AuSeO3 (P-1, #2) was studied in an optimally tuned hybrid (PBE-based), where its optimally tuned short-range exact-exchange fraction equals 40.2 % and its second central moment of the Wannier function used in the tuning procedure equals 1.02 Å².

Within an optimally tuned hybrid (PBE-based), stannite ZnCu2SiTe4 is found to have an optimally tuned short-range exact-exchange fraction of 30.6 % and a second central moment of the Wannier function used in the tuning procedure of 3.19 Å².